First-principles data

MnCaPBr (P4/mmm)
functional: DFT (PBEsol)
remark: not the ground state
mass density: 3.866 g/cm³
mean nearest-neighbor separation: 2.649 Å
lattice parameter a: 4.085 Å
unit-cell parameter c: 5.299 Å
mean distance d_avg of the 6 nearest atoms from the P site: 2.809 Å

GaIn3Sb2As2 (P-4m2)
functional: optB86b-vdW
remark: doubtful: it includes the strain energy of another functional's geometry
heat of formation: -0.10 eV atom⁻¹

lead tin selenide PbSn4Se5 (I4/mmm)
functional: DFT (PBEsol)
average volume per atom: 26.7 A^3/atom

cadmium mercury tin telluride CdHgSnTe4 (I-4)
functional: PET-OMat-S (machine-learned potential)
average volume per atom: 36.8 A^3/atom